Simulation summary

r2SCAN run on 4H-CSi (#186), boron–fluorine defect pair (B_{C}–Fᵢ), 4H polytype, charge +1, Cs symmetry, atom: the defect's F, with 1 B and 1 Si as neighbours finished: highest single-atom vibrational wavenumber with all other atoms frozen = 769 1/cm, Einstein wavenumber along the intermediate principal axis (all other atoms fixed) = 268 1/cm, Einstein wavenumber along the softest principal axis (all other atoms fixed) = 205 1/cm
DD-RSH-CAM run on ordered Hf₀.₅Zr₀.₅O₂ (#4), lanthanum-for-hafnium substitution (La_{Hf}), atomically ordered alloy (remark: less sure for a partly filled d or f shell; this method missed its lab check) finished: (+1/−1) thermodynamic transition level above the valence band edge = 1.62 eV
r2SCAN run on CoSi₂ (#225), brittle cleavage along a (111) sheet of S solutes occupying Si lattice sites, fluorite-type structure, 2.05 S per nm² (1 per 4 primitive surface cells), charge-neutral cell, cleaved between atomic planes 1.53 Å apart, Si-terminated on both sides finished: traction at a rigid opening displacement of 2.2 Å = 1.61 GPa
r2SCAN run on amorphous In-Zn oxide (In:Zn = 1:1), O atom (bonded to 2 In and 2 Zn; 3.21 Å from the defect) at an O vacancy (charge +2; the missing O was bonded to 4 In; nearest metals In at 2.6 Å, In at 2.7 Å, In at 2.7 Å, In at 2.8 Å and Zn at 3.4 Å) (remark: such values missed their lab check; a learned potential made the glass; includes a lasting rearrangement of the glass) finished: ¹⁷O quadrupole coupling constant (C_Q) = -2.51 MHz, electric field gradient asymmetry parameter = 0.55
r2SCAN on HSE06 geometries run on alpha-GaN, cadmium–germanium defect pair (Cd_{Ga}–Ge_{Ga}), charge +1, spin 1/2, about C1 symmetry, nucleus: Ga with 4 N at 1.92 to 1.97 Å, 1.94 Å from the atom with the most spin finished: nuclear quadrupole coupling constant (NQCC) of gallium-69 = -13.0 MHz, local spin population from Voronoi analysis = -0.004 electrons
RPBE at r2SCAN's lattice run on zinc-blende Si₀.₅Ge₀.₅, gallium–phosphorus defect pair (Ga_{Si}–P_{Ge}), an ordered alloy, charge 0, C3v symmetry, local vibrational mode: the 2nd highest of 4, mainly a stretch of Ga-P, in a phonon gap (remark: its lab check passed, but had no case like this) finished: harmonic frequency calculated in the 64-atom host supercell with one k-point = 294 1/cm
BEEF-vdW on rescaled rev-vdW-DF2 geometries run on Sn_N in the outermost plane of the TiN(100) surface, tin relaxes away from the ideal site (remark: the same calculation in rev-vdW-DF2 missed its lab check on pure metals) finished: substitution energy (Sn taken from solid α-Sn, N returned to gaseous NH3 minus 3/2 H2) = 1.61 eV, solute segregation energy (zero at the corresponding site 4.3 Å deep, negative where this site is more stable) = -9.09 eV
r2SCAN + one-dimensional multiphonon theory with HSE06 coupling run on c-In₂O₃, titanium–vacancy defect pair (Ti_{In}–V_{In}), In sites with 6 O ligands, mean bond length 2.18 Å, and 6 O ligands, mean bond length 2.19 Å, net spin moment 1 μB when the charge is -1 and 0 μB when it is -2, metastable geometry at charge -1 (remark: one charge is never the lowest (negative U); such values missed their lab check badly, and real capture can be far faster) finished: direct NMP electron capture cross section, 300 K, charge state -1 = 1.3e-17 cm²
r2SCAN run on amorphous phase of In-Ga-Zn-O with 2:1:2 cation stoichiometry, O atom (bonded to 4 In; 3.98 Å from the defect) at interstitial H (charge -1; as a hydroxyl; nearest metals In at 2.6 Å, In at 2.7 Å, Ga at 2.7 Å, In at 2.8 Å and In at 3.0 Å) (remark: not checked against measurements; a learned potential made the glass; it may ionize in a larger cell; metals trap two of the electrons, and in HSE06 such forms are almost never as stable as charge +1; includes a lasting rearrangement of the glass; without the cell's charged background, about 0.2 eV higher per unit of positive charge; with the core hole its sign may differ) finished: initial-state chemical shift of the O 1s binding energy from its mean in the defect-free film = 0.13 eV, O 1s binding energy shift without final-state effects, relative to the same atom in the absence of the defect = 0.27 eV
r2SCAN run on gallium zinc oxide (amorphous, 1 Ga per 2 Zn), O atom (bonded to 2 Ga and 2 Zn; 3.40 Å from the defect) at interstitial H (charge +1; as a hydroxyl; nearest metals Ga at 2.5 Å, Zn at 2.6 Å, Zn at 2.7 Å, Ga at 2.8 Å and Zn at 3.0 Å) (remark: not checked against measurements; a learned potential made the glass; includes a lasting rearrangement of the glass; without the cell's charged background, about 0.2 eV higher per unit of positive charge; with the core hole its sign may differ) finished: initial-state chemical shift of the O 1s binding energy from its mean in the defect-free film = 0.14 eV, O 1s binding energy shift without final-state effects, relative to the same atom in the absence of the defect = 0.23 eV
r2SCAN with a full core hole run on indium zinc oxide (amorphous, 1 In per 2 Zn), O atom (of a hydroxyl; neighbours Zn at 1.88 Å (which has 4 O), In at 2.13 Å (5 O); H at 1.016 Å; 1.02 Å from the defect) at interstitial H (charge +1; as a hydroxyl; nearest metals Zn at 2.3 Å, In at 2.7 Å, Zn at 2.8 Å, In at 2.9 Å and Zn at 3.0 Å), spectral broadening 1 eV, measured ZnO peak used as the energy calibration standard (remark: not checked against measurements; a learned potential made the glass; includes a lasting rearrangement of the glass) finished: O K-edge XAS peak cross-section (1st of 3 peaks) = 0.77 Mb, oxygen K-edge photoabsorption cross section at peak 2 of 3 = 1.17 Mb, O K-edge NEXAFS cross section at the 3rd of 3 maxima = 0.55 Mb
BEEF-vdW on rev-vdW-DF2 geometries run on bare wurtzite ZnO(10-10), ordered monolayer of the thiol C11H22S (R-SH → RS* + H*, R = undec-10-enyl, H* on a surface anion), 4.47 molecules per nm², 3 per cell (remark: not checked against measurements) finished: average reaction energy per adsorbate (uncoated surface and gas as reference, negative = favourable) = -2.21 eV
r2SCAN+rVV10 run on clean AlN(0001)-(2×2) surface with Al adatoms, reaction NH2N(CH3)2(g) → NH2* + N(CH3)2* (dissociative adsorption; NH2 goes to the Al rest atom and N(CH3)2 to the Al adatom) at an adatom and the nearest rest atom (bare Al and bare Al), computational cell spanning 1.00 nm^2 finished: N-Al distance at the transition state (a bond that the reaction forms, shorter of two) = 2.00 Å, N-Al distance at the transition state (a bond that the reaction forms, longer of two) = 2.03 Å, N-N distance at the transition state (a bond that the reaction breaks) = 1.77 Å, lower bound on the imaginary barrier frequency ω‡ = 1015 1/cm
PBEsol ΔSCF on r2SCAN geometries run on baddeleyite-type HfO₂, niobium–yttrium defect pair (Nb_{Hf}–Y_{Hf}), charge 0, atom: Nb with 7 O at 1.89 to 2.25 Å, part of the defect (remark: such values missed their lab check, which had only other elements) finished: Nb 3d core-level binding energy shift relative to substitutional Nb on the Hf site in charge state +1 = -0.28 eV
r2SCAN molecular dynamics run on reconstructed amorphous InGaZnO₄ with OH, plus 6.9 HCl per nm², recoil ejection of ZnCl2 from the surface, ZnCl₂ with 2 Zn-Cl bonds to the surface given a translational kick straight out along the normal, its Zn starting 2.13 Å under the highest atom, in a 1.16 nm² cell at 0 K (remark: not checked against measurements; may be off, as the trajectory didn't conserve energy well; a learned potential made the glass; the threshold for a recoil of one of its atoms alone could be quite different) finished: recoil energy threshold = 2.77 eV, ratio of the threshold recoil energy T_th to the fixed-atom removal energy E_rem = 0.87
ωB97M-V//r2SCAN+rVV10 run on α-cristobalite SiO₂(101) with 4.9 Q3 silanols (single Si-OH) per nm², reaction O-Ta(NMe2)4* + OH → O-Ta(NMe2)3(OH)* + NMe2 (ligand's substitution by a radical; following O-H* + Ta(NMe2)5 → O-Ta(NMe2)4* + HNMe2; the grafted Ta is bonded to one O of the surface), 1.63 nm² simulation cell (remark: not checked against measurements; an electron probably moves on adsorption; the surface has already gained unpaired spins) finished: energy of adsorption before reaction, with negative values for bound states = -2.67 eV
r2SCAN run on A-La₂O₃, silicon–zirconium defect pair (Si_{La}–Zr_{La}), charge +2, atom: Zr with 6 O at 2.10 to 2.20 Å, part of the defect finished: ground-state Bader charge of Zr = 2.61 e
r2SCAN run on amorphous In-Ga-Zn oxide (In:Ga:Zn = 1:4:1), Ga atom (with a share of the trapped electrons; neighbours O at 1.83, 1.98 and 2.03 Å; nearest metal In at 2.71 Å; 1.55 Å from the defect) at an O vacancy (charge 0; the missing O was bonded to 1 In and 2 Ga; nearest metals In at 1.2 Å, Ga at 1.6 Å, Ga at 3.2 Å, Ga at 3.3 Å and Ga at 3.4 Å) (remark: such values missed their lab check; a learned potential made the glass; includes a lasting rearrangement of the glass) finished: ⁷¹Ga NMR quadrupolar coupling parameter C_Q = -28.1 MHz, electric field gradient asymmetry parameter = 0.65
r2SCAN+rVV10 run on Ti/Al(111) (single adatom, 1.5% biaxial tensile strain) finished: nearest-neighbour distance to Al at the preferred adsorption site = 2.60 Å, height above the topmost atom of the clean surface at the most stable adsorption site = 1.95 Å, Bader charge at the lowest-energy site = 0.45 e, absolute Hirshfeld spin moment of the adatom at its most stable site = 2.03 Bohr magnetons
HSE06//r2SCAN+rVV10 run on TiO₂-terminated tetragonal SrTiO₃(001), initially bare, with 0.8 O per nm² each replaced by 2 F, reaction O(surface) + 2 HF(g) → 2 F(surface) + H2O(g), in-plane supercell area: 1.21 nm2 (remark: not checked against measurements) finished: average ΔE of reaction over the coverage range from zero to the present coverage = -2.46 eV
r2SCAN with HSE06 band edges run on rhombohedral BaO₃Ti (#160), rhodium-for-titanium substitution (Rh_{Ti}) (remark: less sure for a partly filled d or f shell; a charge may not be stable; the host's gap is unsure) finished: (+1/0) thermodynamic transition level above the valence band edge = 1.40 eV, (+1/0) thermodynamic transition level below the conduction band edge = 2.56 eV, (0/−1) thermodynamic transition level above the valence band edge = 1.58 eV, (0/−1) thermodynamic transition level below the conduction band edge = 2.38 eV
r2SCAN+rVV10//rev-vdW-DF2 run on CH₃OH* + I* → CH₃O* + HI* over Mo(321) at an I precoverage of 5.4 per nm², periodic surface cell of 1.11 square nanometres (remark: the same calculation in rev-vdW-DF2 missed its lab check on clean surfaces' barriers; it binds differently on the clean surface) finished: coverage-induced shift of the transition-state energy from its clean-surface value, both relative to the gas phase = 1.60 eV
rev-vdW-DF2 run on elementary step NH₃(ad) → NH₂(ad) + H(ad) on acac-modified Ir(211) (ligand density 1.6 nm⁻²), 1.82 nm² cell, acac: acetylacetonate (remark: this method missed its lab check on clean surfaces' barriers; the layer has a lower arrangement that the search missed; counts from the reactant's rearranged layer; the search may have missed a lower arrangement of the layer) finished: reverse activation barrier from the separately adsorbed products = 1.58 eV
r2SCAN+rVV10 run on a single Ir adatom at a B step (with a triangular microfacet) of Pt(111) (remark: this method missed its lab check on metal adatoms; functionals disagree on its spin; the slab's magnetism may be an artefact) finished: E_ads at the step foot (vs. free atom, negative = bound) = -5.943 eV
rev-vdW-DF2 run on near-surface H diffusion into the Si-terminated ZrSi₂(021) slab, axes c < a < b, the most weakly bound atom of an adsorbed layer of 9.8 H atoms/nm² (6 per cell), with the others left on the surface, from its most stable site up to 2.58 Å deep to that 2.58 to 5.16 Å deep (remark: not checked against measurements) finished: energy barrier for the entire pathway, neglecting zero-point vibrational energy = 0.36 eV, ZPE correction to E_a = -0.03 eV, pre-exponential factor k_0 of the rate coefficient at 300 °C = 8.9e+12 s⁻¹
DD-PBE0 on HSE06 geometries run on MgO (#225), fluorine–scandium defect pair (F_{O}–Sc_{Mg}), charge state 0, S = 1, approximately Cs symmetry (remark: the ground state is unsure) finished: integrated spin density summed over all F sites = 0.17 electrons, integrated spin density summed over all Mg sites = 0.51 electrons, integrated spin density summed over all O sites = 0.37 electrons, integrated spin density summed over all Sc sites = 0.95 electrons
HSE06//r2SCAN+rVV10 run on Ge(110), with one H on each top Ge atom, after adsorbing 4.4 O per nm², 1.36 nm² cell (remark: r2SCAN+rVV10 missed its lab check on level shifts) finished: valence-band maximum (VBM) of the upper half-slab on the absolute vacuum scale = -5.42 eV, local LUMO energy in the slab's upper half (vacuum level as zero) = -4.01 eV
HSE06 run on a Si dangling bond (backed by two O and one Si) near the interface of SiO2 on Si(001) (model 2), 0.9 Å into the amorphous SiO2 from interface 1, total charge 0, reaction: Si-H → bare Si + H in a nearby bond (remark: one path at one site in one model; the climb out of an intermediate well exceeds this barrier; more than one step, with one saddle converged; this method missed its lab check) finished: E_TS − E_FS = 0.40 eV
PBEsol on r2SCAN geometries run on Pd₂Si (#189), vacancy-mediated migration of calcium, substitutional on the Pd site, paired with V_Pd (remark: the same calculation in r2SCAN missed its lab check) finished: extrinsic diffusion activation energy (fixed vacancy concentration) = 1.12 eV
HSE06 run on N-vacancy center plus extra H in the near-interface region of the Si₃N₄/Si(001) structure, a-Si₃N₄ side of interface 1, d = 0.3 Å (remark: one site in one model; the defect moves or rebonds away from this site) finished: M_tot (spin) for charge state +1 = 1 Bohr magnetons, shortest bond length of the H atom, to Si, charge state +1 = 1.462 Å, intrinsic atomic orbital (IAO) partial charge of H in charge state +1 = -0.12 e, maximum on-site spin moment from Hirshfeld partitioning, on Si, charge state +1 = 0.44 Bohr magnetons
dielectric-dependent range-separated hybrid r2SCAN run on Zn on In's site beside a vacancy of Se in free-standing monolayer InSe (remark: such values missed their lab check) finished: (+1/0) thermodynamic transition level above the valence band edge = 1.34 eV, (+1/0) thermodynamic transition level below the conduction band edge = 1.84 eV, charge-state transition energy E(+1/0) on the absolute vacuum scale = -5.60 eV, (0/−1) thermodynamic transition level above the valence band edge = 1.72 eV, (0/−1) thermodynamic transition level below the conduction band edge = 1.46 eV, charge-state transition energy E(0/-1) on the absolute vacuum scale = -5.23 eV
transition-state theory with Eckart tunneling on PBE0-D3(BJ)//ωB97X-D3(BJ) run on gas-phase reaction SiH₂(N(CH₃)₂)(NH₂) + NH₃ → SiH(N(CH₃)₂)(NH₂)₂ + H₂ (remark: the same calculation in ωB97M-V missed its lab check on rates) finished: log10(k_∞/cm³ molecule⁻¹ s⁻¹) at 100 °C = -30.8, log10(k_∞/cm³ molecule⁻¹ s⁻¹) at 200 °C = -27.5, log10(k_∞/cm³ molecule⁻¹ s⁻¹) at 300 °C = -25.2, log10(k_∞/cm³ molecule⁻¹ s⁻¹) at 400 °C = -23.6